Calculated properties

Crystal, Symmetry, System, Functional, Remark, Result
EuSn₂Zn₂(100) slab, "P4/nmm, tetragonal", 4.5 Å thick layer, r2SCAN meta-GGA, doubtful, density of electronic states g(E) within roughly 0.2 eV on either side of the Fermi level 0.685 states/eV per atom; degree of spin polarisation around EF 32.16 %
MgS₂TeZn₂(010) slab, "Imm2, orthorhombic", 10.2 Å thick layer, rev-vdW-DF2, -, ionization energy 5.18 eV
AlCTa₂(11-20) slab, "R3m, rhombohedral", 6.1 Å thick layer, DFT (PBEsol), -, density of electronic states g(E) within roughly 0.2 eV on either side of the Fermi level 0.618 states/eV per atom
AlCu₂Ti, "P2/m, monoclinic", "neutral aluminum-on-titanium antisite (Al_Ti), relative to the pure elements, supercell of 36 atoms", DFT (PBEsol), -, E_form -0.58 eV